When Ba₂GaTaO₆ (No. 164) is calculated with r2SCAN, the ΔE_f is -3.00 eV atom⁻¹.
We ran r2SCAN on Fe₃Pt₅Si(115) (No. 123) and found that its vacuum work function is 5.09 eV.
When VSi2O6 (P-1) is calculated with r2SCAN+U, the ΔE_f is -2.84 eV atom⁻¹.
When Nb₂S(0001) (No. 194) is calculated with r2SCAN+D4 (remark: perhaps lowered by a distortion), the γ_surf is 2.18 J m⁻².
When HfZr₃Pd₂(001) (No. 99) is calculated with r2SCAN, the r²SCAN adsorption energy of H is -0.84 eV.
We ran RPBE on Y₈As₉S₇(001) (No. 6) and found that its RPBE ΔE_ads(*H) is -0.72 eV, its RPBE-calculated adsorption energy E_ads for OH is -0.42 eV and its ΔE(*H) − ΔE(*OH) (GGA-RPBE) is -0.30 eV.
When TlAc₃O₆ (No. 148) is calculated with r2SCAN, the computed VBM–CBM gap is 2.29 eV.
We ran r2SCANh on Zn₂SnSiP₄ (No. 82) and found that its net magnetization is 0.00 μB per atom.